| crystal | symmetry | case | method | result |
|---|---|---|---|---|
| trigonal Ca₃Al₄Si₆ | P3̄m1 | - | linear response in r²SCAN | electron-phonon coupling constant λ 0.30 |
| orthorhombic InSn₂S₄ | Cmmm | - | r²SCAN | heat of formation -0.53 eV atom⁻¹ |
| orthorhombic Ca₂Rh₃Bi₅ | Ibam | - | r²SCAN+rVV10 | heat of formation -0.40 eV atom⁻¹ |
| CaF2-type NiSi₂ | - | - | r²SCAN | product λ⟨ω²⟩ of EPC constant and mean square phonon frequency in r2SCAN, with any SOC correction 209 meV²; Allen-Dynes logarithmic average frequency ωln (r2SCAN, any SOC correction included) 20.2 meV |
| Na3MoN3 | Cc | - | Boltzmann equation in the hybrid HSE06 | HSE06 BTE fraction of phonon thermal conductivity arising from intermode tunneling at 300 K 33.97 %; max/min LTC anisotropy at 300 K (DFT-HSE06 + BTE) 1.63; κL along the lowest-κ direction at 300 K (HSE06, BTE) 1.18 W/(m K); mean frequency-normalised phonon linewidth at 300 K from HSE06 Boltzmann transport 4.78 %; κl,avg (HSE06, T = 300 K) 1.55 W/(m K) |
| tetragonal Mg₈Pb | I4/mmm | - | r²SCAN | median-to-maximum ratio of the plasma frequencies along the three principal axes 0.89; solar absorptivity of a planar surface 14 %; luminous transmittance in daylight (10 nm film) 21 %; plasmonic FOM (−Re ε/Im ε) at 633 nm 2.24; power reflection coefficient at 633 nm 87 %; reflectance difference between polarizations at 633 nm 1 points |
| tetragonal Mg₃ZnSe₄ | I4̄2m | - | r²SCAN | heat of formation -1.30 eV atom⁻¹ |
| orthorhombic Nd₂Hg₅ | Ibam | - | r²SCAN | median-to-maximum ratio of the plasma frequencies along the three principal axes 0.98; solar absorptivity of a planar surface 38 %; luminous transmittance in daylight (10 nm film) 24 %; plasmonic FOM (−Re ε/Im ε) at 633 nm 0.33; power reflection coefficient at 633 nm 61 %; reflectance difference between polarizations at 633 nm 7 points |
| hexagonal CaSc₄Ge₃O₁₃ | P6₃ | - | r²SCAN | heat of formation -2.88 eV atom⁻¹ |
| chalcopyrite CdGeP₂ | - | - | strained cells' stresses (r²SCAN) | AMSET input longitudinal modulus 125 GPa |
| monoclinic Sr₂BiScO₆ | P2₁/c | - | r²SCAN | B0 141 GPa |
| Tl2SeCl4 | P4/mmm | (111) surface | r²SCAN | surface energy per unit area 0.11 J m⁻² |
| Sc2Ti3Ge4 | P21/c | (100) surface | r²SCAN | E_vac − EF 4.80 eV |
| triclinic Li₂Fe₃F₈ | P1̄ | - | r²SCAN+U | G 27 GPa; Young's modulus of elasticity 72 GPa |
| orthorhombic Zr₃AlC | Cmcm | - | r²SCAN | median-to-maximum ratio of the plasma frequencies along the three principal axes 0.56; solar absorptivity of a planar surface 50 %; luminous transmittance in daylight (10 nm film) 31 %; plasmonic FOM (−Re ε/Im ε) at 633 nm 0.00; power reflection coefficient at 633 nm 47 %; reflectance difference between polarizations at 633 nm 8 points |
| tetragonal Pd₅GaP | P4/mmm | - | r²SCAN | V/N 14.8 Å3/atom |